We ran r2SCAN on copper-site titanium (Ti(Cu)) in theta-CuAl₂ (#140) (remark: not checked against measurements) and found that its algebraically smallest eigenvalue of Pij, the elastic dipole tensor (positive if the crystal expands) is 8.0 eV, its P2, elastic dipole tensor eigenvalue with P1 ≤ P2 ≤ P3 (positive for expansion) is 8.0 eV and its elastic dipole tensor, max. principal value (> 0 for expansion) is 8.3 eV.
We ran PBE0-D3(BJ)/SMD//B3LYP-D4 with 12 explicit outer waters on the aqueous equilibrium [MoO(O2)2(OH)(H2O)]⁻ ⇌ [MoO2(O2)2]²⁻ + H2O + H⁺ (ligand, in any protonation state: peroxide) (remark: the same calculation in ωB97M-V/SMD missed its lab check; the method's mean absolute error on like measurements is 2.2 log units) and found that its pK_a at 25 °C is 4.1.
When MoO₂F₂ + SiH₂Cl₂ → MoO₂(SiHCl₂)F + HF (silylation, gas phase) is calculated with r2SCAN-D4//ωB97X-D3(BJ) (remark: not checked against measurements; a species has a lower, rearranged form), the enthalpy change from reactants to products at 298 K is 130.6 kJ mol⁻¹.
We ran r2SCAN+rVV10 on the monoclinic P21/c phase of Hf₀.₅Zr₀.₅O₂ with 6.25 cat.% Al, a compensating O-vacancy site fraction of 1.56% and an uncompensated one of 3.12% (cell and ions relaxed to zero stress, single Hf₁₅Zr₁₅Al₂O₆₁ SQS cell) and found that its effective number of nearest neighbors of O is 3.3 and its mean bond distance of O to its bonded neighbours is 2.112 Å.
We ran HSE06 on the lanthanum–vacancy complex (La(Hf)–Vac(O)) in monoclinic HfO₂ (charge 0, spin 1/2, on the O site with 3 Hf at a mean 2.08 Å, about C1 symmetry, nucleus: Hf with 6 O at 2.01 to 2.24 Å, 3.57 Å from the atom with the most spin) and found that its net unpaired spin inside the atomic Voronoi polyhedron is 0.231 electrons, its s contribution to the site's PAW-sphere spin magnetisation is 0.003 electrons, its l = 1 component of the spin population in the atom's PAW sphere is 0.008 electrons and its d-projected spin magnetization within the atom's PAW sphere is 0.107 electrons.
When the reaction Mo((CH3)3CN)2(N(CH3)2)2* → Mo(CH3C(CH2)(CH3)N)((CH3)3CN)(N(CH3)2)2* + H* on Si-terminated Mo3Si(110) is calculated with harmonic transition-state theory on RPBE//rev-vdW-DF2 (remark: the reactant is unbound in this method, so this means little), the 200 °C forward rate constant, log10(k/s⁻¹) is -2.5, the 300 °C forward rate constant, log10(k/s⁻¹) is 0.2 and the 400 °C forward rate constant, log10(k/s⁻¹) is 2.2.
When Mo(CO)6 adsorbed on a full inhibitor layer of ethanol (bound by EtOH + OH* → C2H5O* + H2O; 5.4 per nm²), less one molecule per cell, on amorphous Al₂O₃ surface bearing 7.2 OH groups per nm² (in-plane cell area 1.11 nm², pressure of the gas 10 Pa) is calculated with transition-state theory on r2SCAN+rVV10 (remark: not checked against measurements; one patch of a glass that a learned potential made; the slab has a lower form; with estimated vibrations), the log10 of the equilibrium site occupancy (fraction of sites) by the intact molecule at 250 °C, neglecting reactions is -6.9.
When the gas-phase dissociative ionization e⁻ + Y(vinyl)Cl2 → YCl2⁺ + C2H3 + 2 e⁻ is calculated with B2GP-PLYP-D3(BJ)//ωB97X-D3(BJ) (remark: not checked against measurements), the reaction threshold energy from thermochemistry at 0 K is 10.09 eV.
We ran harmonic transition-state theory on optB88-vdW//rev-vdW-DF2 on the reaction Rh(CH₃)Cl₂* + H* → RhCl₂* + CH₄* on the Al/Rh-terminated RhAl(110) surface (remark: the same calculation in rev-vdW-DF2 missed its lab check on barriers) and found that its log10 of the site-normalized forward rate constant in s⁻¹ at unit coverages, 200 °C is 5.6, its log10 of the site-normalized forward rate constant in s⁻¹ at unit coverages, 300 °C is 7.0, its log10 of the site-normalized forward rate constant in s⁻¹ at unit coverages, 400 °C is 8.0 and its common logarithm of the rate constant of the back reaction in s⁻¹ per site, at 300 °C and unit coverages is 0.6.
We ran rev-vdW-DF2//r2SCAN+rVV10 on the reaction CH3* + H* → CH4(g) (recombinative desorption) at the two atoms of the upper terrace's last dimer (Si-CH3 and Ge-H) on otherwise clean silicon (001) surface with (2×1) terraces separated by rebonded SB steps (slab model with a 4.73 nm² lateral cell) (remark: r2SCAN+rVV10 missed its lab check on barriers; a structure isn't fully relaxed; the steps were kept buckled, though a level form with spins is lower in some methods) and found that its Ea is 2.27 eV.
We ran rev-vdW-DF2//r2SCAN+rVV10 on the reaction Hf(OtBu)4 → Hf(OtBu)3* + OtBu* (Hf(OtBu)4 = tetrakis(tert-butoxo)hafnium) at a full inhibitor layer of pyridine (bound by pyridine → pyridine*; 2.5 per nm²), less one molecule per cell, on clean (0001) surface of ruthenium (1.57 nm² of surface per supercell) (remark: not checked against measurements; from a constrained structure, not a true saddle) and found that its TS energy relative to separated reactants is 0.17 eV, its activation barrier from the adsorbed state is 0.89 eV and its ΔETS = ETS(with inhibitor) − ETS(without inhibitor), best site on each surface is 1.83 eV.
When an extra Ru atom in amorphous HfSiO4 (charge 0, mean over cells' lowest sites) is calculated with HSE06 on r2SCAN geometries (remark: not checked against measurements; a learned potential made the glass), the solution energy with a gas-phase Ru atom as reference is -1.97 eV.
We ran r2SCAN+rVV10 on bare Pt(111) following hydrogen adsorption, 3.7 × 10¹⁴ cm⁻² H added (periodic surface cell, 0.80 nm² in area) (remark: from a provisional projection; r2SCAN+rVV10's magnetism here may be an artefact) and found that its initial mean ICOHP of intact Pt–Pt backbonds, surface Pt later bonded to 1 added H is -1.08 eV and its bond-averaged ICOHP for intact back bonds from surface Pt with 1 added H to neighboring Pt, after modification is -0.99 eV.
When w-ZnO:Be with Be at 25% of cation sites ((0001) film, in-plane biaxial strain +2%, a single quasi-random Zn₃₆Be₁₂O₄₈ configuration) is calculated with r2SCAN (remark: not checked against measurements), the c-axis longitudinal acoustic velocity with piezoelectric stiffening is 6.75 km s⁻¹.
When the process TeO₂F₂(g) + e⁻ → TeOF₂(g) + O⁺(g) + 2e⁻ is calculated with CCSD(T)//ωB97X-D3(BJ) (remark: not checked against measurements), the reaction threshold energy from thermochemistry at 0 K is 15.51 eV.
We ran r2SCAN-D4//ωB97X-D3(BJ) on gaseous Si(iBu)F3 (name: trifluoro(isobutyl)silane) (remark: not checked against measurements) and found that its vertical IP is 10.92 eV and its IP_ad is 9.97 eV.
We ran scalar-relativistic r2SCAN on a single gas-phase pair of neutral Y and Ru atoms (most stable electronic state found) and found that its E_HOMO at R = 1.3 Å is -2.80 eV, its E_HOMO at R = 1.4 Å is -2.88 eV, its E_HOMO at R = 1.5 Å is -3.00 eV, its E_HOMO at R = 1.6 Å is -3.15 eV, its E_HOMO at R = 1.8 Å is -3.50 eV and its E_HOMO at R = 2 Å is -3.93 eV.
We ran r2SCAN+rVV10 on cubic rocksalt (B1) Al₀.₇₅Sc₀.₂₅N with 8.33% boron substitution on the cation sublattice (cell and ions relaxed to zero stress, single Al₃₂Sc₁₂B₄N₄₈ SQS cell) (remark: not checked against measurements) and found that its unit-cell parameter a is 4.181 Å.
We ran transition-state theory on rev-vdW-DF2//r2SCAN+rVV10 on the reaction O-H* + Ru(EtCp)2 → O-Ru(EtCp)* + EtCpH (Ru(EtCp)2 = bis(ethylcyclopentadienyl)ruthenium) at a full inhibitor layer of butylphosphonic acid (bound by BuPO3H2 + OH* → PC4H10O3* + H2O; 0.7 per nm²) on methylated amorphous SiO₂ with 2.8 Si-CH₃/nm² and 1.4 OH/nm² (model of SiOCH) (in-plane cell area 1.45 nm², pressure of the gas 10 Pa) (remark: not checked against measurements; one patch of a glass that a learned potential made; the slab may have a lower form; with estimated vibrations) and found that its log10(k/s⁻¹) from the adsorbed state at 250 °C is -10.3.
We ran r2SCAN on the vacancy–hydrogen complex (Vac(N)–Hᵢ) in hexagonal BN (at the measured lattice, charge -1, C1 but nearly Cs symmetry, atom: the defect's H, with 1 B as neighbours) and found that its largest wavenumber from the one-atom partial Hessian (rest of the lattice frozen) is 2662 1/cm, its Einstein-oscillator wavenumber ν̃_E for one atom vibrating along its second-stiffest axis in an otherwise rigid lattice is 1062 1/cm and its single-atom vibrational frequency in the softest direction with all other atoms frozen is 911 1/cm.
We ran transition-state theory on r2SCAN+rVV10 on the reaction H* + H* → H2(g) (recombinative desorption) at a threefold atom at the trench's edge and the dimer atom that it bears (Ga-H and As-H) on β2(2×4) reconstruction of otherwise bare GaAs(001) (slab model with a 2.55 nm² lateral cell) (remark: this method missed its lab check on barriers; a higher saddle may lie on the way) and found that its log10(k/s⁻¹) at 400 °C is 2.1, its log10(k/s⁻¹) at 550 °C is 4.2 and its log10(k/s⁻¹) at 700 °C is 5.6.
We ran r2SCAN with half a core hole on an O atom (neighbours Ga at 1.83 Å (which has 4 O), Zn at 1.86 Å (3 O), Ga at 1.92 Å (3 O); 2.27 Å from the defect) at an O vacancy (charge 0; the missing O was bonded to 1 In, 1 Ga and 1 Zn; nearest metals Ga at 1.5 Å, In at 1.9 Å, Zn at 2.2 Å, Ga at 3.3 Å and Ga at 3.4 Å) in amorphous InGaZnO4 of low density (4.75 g/cm³) (1 eV broadening, energy scale calibrated to ZnO's measured peak) (remark: not checked against measurements; a learned potential made the glass) and found that its peak absorption cross section at the oxygen K edge (1st peak out of 2) is 1.04 Mb and its σ_peak (O K-edge, 2nd of 2 peaks) is 1.16 Mb.
We ran r2SCAN with HSE06 band edges on oxygen-site phosphorus (P(O)) in monoclinic ZrO₂ (#14) (4e Wyckoff site with mixed coordination by zirconium (3) and oxygen (1), ⟨d⟩ = 2.21 Å over all neighbours) (remark: such peaks were too low in GaN; this method missed its lab check on levels) and found that its vertical emission energy for radiative hole capture by the -1 state is 2.26 eV.
When an S atom (bonded to H and C, and to 2 Ru of the surface) of intact adsorbed EtSH on bare RuAl (110) substrate (surface concentration Γ = 1.00 nm⁻²) is calculated with r2SCAN ΔSCF on r2SCAN+rVV10 geometries (remark: not checked against measurements; at best metastable, as a reacted form is lower), the core-level S 2p3/2 binding-energy shift (relative to S bonded to H and C in gaseous EtSH, after adding the adsorbate-free surface's work function) is -0.31 eV, the initial-state part of the S 2p3/2 shift (relative to S bonded to H and C in gaseous EtSH, after adding the adsorbate-free surface's work function) is 3.07 eV and the final-state (screening) part of the S 2p3/2 shift (relative to S bonded to H and C in gaseous EtSH, after adding the adsorbate-free surface's work function) is -3.38 eV.
When RhH(CO)₄ + HCOOH → Rh(HCOO)(CO)₄ + H₂ (gas-phase protonolysis) is calculated with PW6B95-D3(BJ)//ωB97X-D3(BJ) (remark: the same calculation in ωB97M-V missed its lab check on transition metals' reaction enthalpies), the enthalpy change from reactants to products at 298 K is 45.4 kJ mol⁻¹.
We ran r2SCAN on w-AlN:B with B at 2.08% of cation sites (cell and ions relaxed to zero stress, single Al₄₇BN₄₈ SQS cell) and found that its static dielectric tensor component ε11 = ε22 at constant strain (3 ∥ c) is 7.90 and its low-frequency dielectric constant for E ∥ c, clamped cell is 9.26.
When a self-trapped hole center in the peroxide configuration (q = +2) in amorphous In-Ga-Zn oxide (1:4:1 cation ratio) (within a few Å of a VBM O site, initial bond lengths: O–Ga 1.82 Å, O–Zn 2.00 Å, O–In 2.12 Å) is calculated with r2SCAN (remark: a learned potential made the glass; not checked against measurements, and a related check on crystals missed; one site in one model; the holes would rather be in the valence band), the (+2/0) level's depth below the conduction band minimum is 2.02 eV and the (+2/0) level relative to the valence band maximum is -0.33 eV.
When CH₃ adlayer on Si-terminated MnP-type RhSi(011) (b < a < c) (slab area 1.58 × 10⁻¹⁴ cm² per cell) is calculated with rev-vdW-DF2 (remark: not checked against measurements; the surface itself rearranges; at best metastable in rev-vdW-DF2; a forced packing, past saturation), the average adsorption energy per adsorbate at a coverage of 12.6 nm⁻² (negative if bound) is -1.42 eV.
When SiF4 adsorbed on Co/Si-terminated CoSi(100) is calculated with detailed balance with unit sticking on rev-vdW-DF2 (remark: this method missed its lab check on binding energies), the log10(k_des/s⁻¹) at 200 °C is 12.8, the log10(k_des/s⁻¹) at 300 °C is 13.1 and the log10(k_des/s⁻¹) at 400 °C is 13.2.
When the gas-phase dissociative ionization e⁻ + nPr → C2H5⁺ + CH2 + 2 e⁻ (parent molecule: propyl radical) is calculated with PBE0-D3(BJ)//ωB97X-D3(BJ) (remark: not checked against measurements), the reaction threshold energy from thermochemistry at 0 K is 12.31 eV.
When the reaction MoCp(NH)* → MoCpN* + H* on Mo/N-terminated β-Mo2N(001) is calculated with optB88-vdW//rev-vdW-DF2 (remark: the same calculation in rev-vdW-DF2 missed its lab check), the intrinsic activation energy of the surface step, from the adsorbed reactant is 1.28 eV.
When gaseous B(NH2) (name: amidoboron) is calculated with B2GP-PLYP-D3(BJ)//ωB97X-D3(BJ) (remark: not checked against measurements), the IP_ad is 8.84 eV.